Q: What does RPBE//r2SCAN+rVV10 give for the reaction O-H* + O-Zr(NMe2)3* → (O)2Zr(NMe2)2* + HNMe2 (later ligand exchange; following O-H* + Zr(NMe2)4 → O-Zr(NMe2)3* + HNMe2; the grafted Zr is bonded to one O and two OH of the surface) on (0001)-oriented α-Al2O3 with a hydroxylated surface, 15.3 bridge-bonded OH per nm² (1.37 nm² surface cell) (remark: r2SCAN+rVV10 missed its lab check on barriers)?
A: The activation barrier is 0.19 eV, the reverse barrier (from the adsorbed products) is 0.34 eV and the overall barrier (largest rise from any state to a later one, desorption included) is 0.19 eV.

Task: estimate the optB88-vdW//r2SCAN+rVV10 result for the reaction MoO2Cl* + H2 → (MoO2Cl·H2)* (with its H-H bond parted) on TiN(111), with a full layer of O in the places of the next N, and H on one O in three, carrying the product of O-H* + MoO2Cl2 → O-MoO2Cl* + HCl (0.93 nm² supercell) (remark: not checked against measurements; includes a surface proton's move; other bonds change too).
Answer: activation barrier (from the adsorbed state) 1.99 eV

Task: estimate the HSE06-D3(BJ)//r2SCAN+rVV10 with a CCSD(T) cluster correction result for the etch step (*Si)(*SiH)2SiF + HF(g) + H2O(g) → (*SiH)2SiF2 + *SiH + H2O(g) (HF breaking the Si-Si back bond, with H2O as the proton's relay) on Si(110) surface with each topmost Si atom bonded to one H atom (1.25 nm² surface cell) (remark: r2SCAN+rVV10 missed its lab check on barriers; a higher saddle may lie on the way; the saddle covers only part of the step).
Answer: activation barrier (from the adsorbed state) 1.67 eV, transition-state energy (relative to the separated reactants) 0.98 eV and reverse barrier (from the adsorbed products) 2.12 eV

Q: What does RPBE//r2SCAN+rVV10 give for the reaction Br* + H* → HBr(g) (recombinative desorption) at the two atoms of one dimer (Ge-Br and Ge-H) on otherwise chlorine-terminated Si(001)-2×1 surface (2.36 nm² supercell) (remark: r2SCAN+rVV10 missed its lab check on barriers)?
A: The activation barrier is 1.47 eV, the reverse barrier (from the adsorbed products) is 0.12 eV and the overall barrier (largest rise from any state to a later one, desorption included) is 1.48 eV.

Task: estimate the r2SCAN+rVV10 result for the reaction NH3(g) → NH2* + H* (dissociative adsorption; NH2 goes to the Ga atom and H to the N atom) at two bonded surface atoms (bare Ga and bare N) on bare GaN(11-20) surface (1.14 nm² surface cell) (remark: this method missed its lab check on barriers).
Answer: activation barrier (from the adsorbed state) 1.38 eV, transition-state energy (relative to the separated reactants) -0.39 eV and reverse barrier 1.00 eV

Task: estimate the RPBE//r2SCAN+rVV10 result for the etch step (*O)Si(CH3)3 + HF(g) → *OH + SiF(CH3)3(g) (HF breaking the last Si-O back bond) on trimethylsilylated α-cristobalite SiO2(101) with 2.4 OSiMe3 and 2.4 OH per nm² (1.63 nm² surface cell) (remark: r2SCAN+rVV10 missed its lab check on barriers).
Answer: activation barrier (from the adsorbed state) 1.22 eV, transition-state energy (relative to the separated reactants) 1.23 eV and reverse barrier (from the adsorbed products) 2.57 eV

Task: estimate the rev-vdW-DF2//r2SCAN+rVV10 result for the reaction SiMe2(NMe2)2 → SiMe2(NMe2)* + NMe2* (SiMe2(NMe2)2 = bis(dimethylamino)dimethylsilane) on bare Ru(0001) (1.01 nm² cell) (remark: r2SCAN+rVV10 missed its lab check on barriers).
Answer: activation barrier (from the adsorbed state) 0.62 eV and transition-state energy (relative to the separated reactants) -1.00 eV

Task: estimate the rev-vdW-DF2//r2SCAN+rVV10 result for the reaction N-H* + HfCp2Me2 → N-Hf(C5H5)2Me* + CH4 (HfCp2Me2 = bis(cyclopentadienyl)dimethylhafnium) on AlN(0001) with 0.75 ML NH2 + 0.25 ML NH3 on the surface Al atoms (1.00 nm² supercell) (remark: r2SCAN+rVV10 missed its lab check on barriers; a higher saddle may lie on the way; an approximate top, which may be no true saddle; the polar slab has an unscreened field; the saddle may be that of another motion).
Answer: activation barrier (from the adsorbed state) 2.25 eV and transition-state energy (relative to the separated reactants) 1.66 eV

Task: estimate the r2SCAN+rVV10 result for the reaction Si-O + H2 → Si-H + H-O of one molecule with one Si-O bond in amorphous SiO2 with one OH group per six Si atoms (Si36O75H6 model) (for the bond with the lowest-energy transition state found) (remark: barely checked against measurements; the glass is a bond-switching model; probably about 0.2 eV too low, to judge by coupled cluster on molecules).
Answer: activation barrier (from the molecule's lowest state beside the bond) 2.16 eV

Q: What does HSE06-D3(BJ)//r2SCAN+rVV10 give for the etch step (*N)2(*NH)SiF + MeOH(g) → (*N)2SiF(OCH3)···*NH2 (MeOH adding across the Si-N back bond (to *NH)) on β-phase Si3N4(0001) with mixed surface termination, 6.0 NH2 plus 6.0 NH per nm² (1.50 nm² surface cell) (remark: r2SCAN+rVV10 missed its lab check on barriers)?
A: The activation barrier (from the adsorbed state) is 1.98 eV, the transition-state energy (relative to the separated reactants) is 1.51 eV and the reverse barrier is 0.82 eV.

Task: estimate the ωB97M-V//r2SCAN+rVV10 result for the reaction O-H* + O-Hf(C5H5)(NMe2)2* → (O)2Hf(C5H5)(NMe2)* + HNMe2 (later ligand exchange; following O-H* + HfCp(NMe2)3 → O-Hf(C5H5)(NMe2)2* + HNMe2; the grafted Hf is bonded to one O and one OH of the surface) on hydroxylated hexagonal La2O3(0001) with a surface OH concentration of 10.0 × 10¹⁴ cm⁻² (1.20 nm² surface cell) (remark: r2SCAN+rVV10 missed its lab check on barriers).
Answer: activation barrier 0.35 eV, reverse barrier (from the adsorbed products) 0.46 eV and overall barrier (largest rise from any state to a later one, desorption included) 0.73 eV

Task: estimate the HSE06-D3(BJ)//r2SCAN+rVV10 result for the ligand transfer F* + SiHCl(CH3)2 → Cl* + SiHF(CH3)2, which hands Cl to a top Al atom (originally bonded to 4 F and 2 O) on amorphous AlOF (1.39 nm² cell) (remark: r2SCAN+rVV10 missed its lab check on barriers; one site of one small amorphous model; the starting site has a lower form).
Answer: activation barrier (from the adsorbed state) 1.23 eV, transition-state energy (relative to the separated reactants) 0.37 eV, reverse barrier (from the adsorbed products) 1.63 eV and overall barrier (largest rise from any state to a later one, desorption included) 1.23 eV

Q: What does RPBE//r2SCAN+rVV10 give for the reaction O-Si(SiCl3)Cl2* + H2O → O-Si(SiCl3)Cl(OH)* + HCl (co-reactant's ligand exchange; following O-H* + Si2Cl6 → O-Si(SiCl3)Cl2* + HCl; the grafted Si is bonded to one O of the surface; SiCl3 = trichlorosilyl) on amorphous InGaZnO4 with an areal OH density of 6.9 groups/nm² (1.16 nm² surface cell) (remark: r2SCAN+rVV10 missed its lab check on barriers; one patch of a glass that a learned potential made)?
A: The activation barrier (from an intermediate) is 0.88 eV, the transition-state energy (relative to the separated reactants) is 0.69 eV, the reverse barrier (from an intermediate) is 0.73 eV and the overall barrier (largest rise from any state to a later one, desorption included) is 0.88 eV.

Q: What does rev-vdW-DF2//r2SCAN+rVV10 give for the reaction AlMe2(OiPr) → C5H12AlO* + H* (by C-H scission; AlMe2(OiPr) = isopropoxodimethylaluminium) on bare molybdenum(110) (1.12 nm² supercell) (remark: r2SCAN+rVV10 missed its lab check on barriers; a lower path may exist; other bonds change too)?
A: The activation barrier (from the adsorbed state) is 0.28 eV, the transition-state energy (relative to the separated reactants) is -2.22 eV and the largest barrier from a minimum on the path itself is 0.46 eV.

Task: estimate the HSE06-D3(BJ)//r2SCAN+rVV10 result for the ligand transfer O* + SO2Cl2 → O-SO2Cl* + Cl*, which hands Cl to a top Ti atom (originally bonded to 5 O) on clean rutile TiO2(110) surface (1.15 nm² surface cell) (remark: not checked against measurements; a higher saddle may lie on the way; sensitive to the slab's thickness; the barrier may be largely the molecule's release from another site).
Answer: activation barrier (from the adsorbed state) 1.92 eV, transition-state energy (relative to the separated reactants) 0.84 eV, reverse barrier 3.42 eV and overall barrier (largest rise from any state to a later one) 1.92 eV

Q: What does RPBE//r2SCAN+rVV10 give for the reaction Si2H6(g) → Si2H5* + H* (dissociative adsorption) at the two atoms of one dimer (bare Ge and bare Ge) on clean Ge(001)-2×1 (2.56 nm² cell) (remark: r2SCAN+rVV10 missed its lab check on barriers)?
A: The activation barrier (from the adsorbed state) is 0.33 eV, the transition-state energy (relative to the separated reactants) is 0.72 eV, the reverse barrier is 1.50 eV and the overall barrier (largest rise from any state to a later one) is 0.72 eV.

Q: What does r2SCAN+rVV10 give for the reaction Ru(PhEt)(Et-chd·H)* + H2 → Ru(Et-chd·H)(H2)* + PhEt on Cu2O(100) with 5.6 bridging OH per nm² (a model of copper's native oxide), carrying the product of O-H* + Ru(PhEt)(Et-chd) → O-Ru(PhEt)(Et-chd·H)* (1.43 nm² supercell) (remark: not checked against measurements; a lower path may exist; from a constrained structure, not a true saddle)?
A: The activation barrier (from the adsorbed state) is 0.86 eV and the transition-state energy (relative to the separated reactants) is 0.76 eV.

Task: estimate the RPBE//r2SCAN+rVV10 result for the reaction S (adatom) + Si (top layer) → S (top layer) + Si (adatom) (an adatom's exchange into the top layer) on clean Si(001)-2×1, strained by −3.0% in its plane (2.22 nm² cell) (remark: not checked against measurements).
Answer: activation barrier 1.47 eV, reverse barrier 0.86 eV and overall barrier (largest rise from any state to a later one) 1.51 eV

Q: What does HSE06-D3(BJ)//r2SCAN+rVV10 give for the ligand transfer F* + NbCl5 → Cl* + NbFCl4, which hands Cl to the added Al atom (originally bonded to 5 F) on α-AlF3(01-12) with one added AlF3 unit (1.92 nm² cell) (remark: r2SCAN+rVV10 missed its lab check on barriers; a higher saddle may lie on the way; a lower path may exist; the barrier may be largely the molecule's release from another site)?
A: The activation barrier (from the adsorbed state) is 1.57 eV, the transition-state energy (relative to the separated reactants) is -0.17 eV, the reverse barrier (from the adsorbed products) is 1.31 eV and the overall barrier (largest rise from any state to a later one, desorption included) is 1.83 eV.

Task: estimate the RPBE//r2SCAN+rVV10 result for the etch step (*NH)2(*O)SiF + HF(g) → (*NH)2SiF2 + *OH (HF breaking the Si-O back bond) on Si2N2O (amorphous, surface groups per nm²: 1.7 NH2, 3.4 OH, 3.4 NH) (site: Si, initial bonds (Å): F 1.59, O 1.64, N 1.69, N 1.71, bond broken: 1.64 Å, cell area: 1.18 nm²) (remark: r2SCAN+rVV10 missed its lab check on barriers; its edge-sharing tetrahedra may be unusually reactive; one patch of a glass that a learned potential made; one site of one small amorphous model; the surface is metastable, as it has a lower form).
Answer: activation barrier (from the adsorbed state) 1.51 eV, transition-state energy (relative to the separated reactants) 1.37 eV and reverse barrier 1.77 eV

Q: What does RPBE//r2SCAN+rVV10 give for the reaction Si2H6(g) → SiH3* + SiH3* (dissociative adsorption) at the two atoms of one dimer (bare Si and bare Si) on H-precovered Si(001)-(2×1), reaction site excepted, with one Ga atom as the nearest non-bonded top-layer neighbour of like type (no H bonded to Ga, surface unit cell of 2.36 nm²) (remark: r2SCAN+rVV10 missed its lab check on barriers)?
A: The activation barrier (from the adsorbed state) is 0.46 eV, the transition-state energy (relative to the separated reactants) is 0.63 eV, the reverse barrier is 2.54 eV and the overall barrier (largest rise from any state to a later one) is 0.63 eV.

Q: What does r2SCAN+rVV10 give for the etch step *PtF4 + *F → PtF5(g) (the Pt is an adatom, and takes F from the terrace) on Pt(111) with a terrace F coverage of 0.9 nm⁻² (1.07 nm² surface cell) (remark: not checked against measurements; its electronic state is in doubt)?
A: The activation barrier (from the start of the path) is 1.02 eV and the reverse barrier (from the adsorbed products) is 0.61 eV.

Q: What does rev-vdW-DF2//r2SCAN+rVV10 give for the reaction SiH3* → SiH2* + H* (decomposition of an adsorbed fragment; the group's H moves to a surface Si atom that is two bonds from its site) at two neighbouring top atoms (Si-SiH3 and bare Si) on 4H-SiC(0001) that is otherwise covered with H (0.98 nm² surface cell) (remark: r2SCAN+rVV10 missed its lab check on barriers)?
A: The activation barrier is 0.39 eV and the reverse barrier is 0.45 eV.

Q: What does rev-vdW-DF2//r2SCAN+rVV10 give for the reaction SiMe3(NMe2) → SiMe3* + NMe2* (SiMe3(NMe2) = (dimethylamino)trimethylsilane) on bare Cu(110) (1.08 nm² cell) (remark: r2SCAN+rVV10 missed its lab check on barriers; a lower path may exist)?
A: The activation barrier (from the adsorbed state) is 1.51 eV and the transition-state energy (relative to the separated reactants) is 0.59 eV.

Q: What does ωB97M-V//r2SCAN+rVV10 give for the reaction OH* + aniline → NHPh* + H2O (surface group's replacement) on hydroxylated m-ZrO2(-111) (4.5 bridging OH nm⁻²) (1.33 nm² surface cell) (remark: not checked against measurements; the barrier may be largely the molecule's release from another site; the product isn't quite the equation's)?
A: The activation barrier (from the adsorbed state) is 0.37 eV, the transition-state energy (relative to the separated reactants) is -1.17 eV, the reverse barrier (from the adsorbed products) is 0.08 eV and the overall barrier (largest rise from any state to a later one, desorption included) is 1.51 eV.

Q: What does rev-vdW-DF2//r2SCAN+rVV10 give for the reaction SiHCl3(g) → SiHCl2* + Cl* (dissociative adsorption; SiHCl2 goes to the Sn atom and Cl to the Si atom) at the two atoms of one dimer (bare Si and bare Sn) on otherwise H-passivated Si(001)-2×1 surface (2.36 nm² surface cell) (remark: r2SCAN+rVV10 missed its lab check on barriers)?
A: The activation barrier (from the adsorbed state) is 0.48 eV, the transition-state energy (relative to the separated reactants) is 0.09 eV, the reverse barrier is 1.73 eV and the overall barrier (largest rise from any state to a later one) is 0.48 eV.

Task: estimate the HSE06-D3(BJ)//r2SCAN+rVV10 result for the reaction BH3(g) → BH2* + H* (dissociative adsorption; BH2 goes to the Sb atom and H to the Si atom) at the two atoms of one dimer (bare Si and bare Sb) on clean Si(001)-(2×1) surface (2.36 nm² surface cell) (remark: r2SCAN+rVV10 missed its lab check on barriers; a higher saddle may lie on the way; the adsorbed state is at another site).
Answer: activation barrier (from the adsorbed state) 1.62 eV